Calculated properties

Formula & Symmetry & Method & Isotropic aggregate VS [km s⁻¹] & Debye temperature (elastic) [K] \\
\hline
monoclinic Zn₄Sr₃Ba₅S₁₂ & Pm & PET-MAD-S 1.6+D3(BJ) (machine-learned potential) & 2.592 & 292.6 \\